r²SCAN+rVV10 predicts that a freestanding (111)-oriented ZrO2 thin film 5 cation layers thick, cut from the ferroelectric orthorhombic Pca2_1 phase (polar axis [001], positive face: F⁻ added, negative face: O → F, 2 each per 46 Å²) (remark: not checked against measurements) has a mid-film polar off-centering as a proportion of bulk, measured along the bulk off-centering direction of 200 %, a magnitude of the in-plane cation–anion polar displacement at the film center of 0.475 Å and an out-of-plane cation displacement relative to the anions at the slab centre (towards the positive face) of 0.330 Å. r²SCAN+rVV10 predicts that a freestanding (111)-oriented HfO2 thin film 5 cation layers thick, cut from the ferroelectric orthorhombic Pca2_1 phase (polar axis [001], F-substituted surfaces, 4 O per 45 Å² on each face exchanged for 2 F apiece) (remark: not checked against measurements) has a mid-film polar off-centering as a proportion of bulk, measured along the bulk off-centering direction of 73 %, a magnitude of the in-plane cation–anion polar displacement at the film center of 0.213 Å and an out-of-plane cation displacement relative to the anions at the slab centre (towards the positive face) of 0.064 Å. r²SCAN+rVV10 predicts that a free-standing (101) film of 8 cation layers cut from polar orthorhombic (Pca21) Hf0.5Zr0.5O2 (polar axis c, Hf and Zr in alternate planes, with 3 × (O replaced by NH) on each face per 37 Å² cell) (remark: not checked against measurements; it may have no barrier to the lower form; only metastable) has a mid-film polar off-centering as a proportion of bulk, measured along the bulk off-centering direction of 54 %, a magnitude of the in-plane cation–anion polar displacement at the film center of 0.181 Å and an out-of-plane cation displacement relative to the anions at the slab centre (towards the positive face) of 0.036 Å.